Computed values

MACE-MPA-0+D3(BJ) (machine-learned potential) run on InAl2GaO6 (space group Cm) finished: energy of mixing from InGa3O6 and InAl3O6 in the Cm structure = -0.250 meV/atom